First-principles data

NiSi2 [Fm-3m], (111) surface, 15.6 Å film by PBEsol -> work function 4.6 eV; vs measured: NiSi2 (Fm-3m): work function = 5.03 eV